{"compound": "orthorhombic Sr2Au2Bi(041)", "space_group": "Cmmm", "system": "top layer Au, then Sr2Bi", "method": "r2SCAN+rVV10", "electron work function [eV]": 3.0}
{"compound": "rhombohedral AgMn3Cr8S16(0001)", "space_group": "R3m", "system": "top layer Mn, then 3 S and S", "method": "DFT-r2SCAN", "electron work function [eV]": 6.3}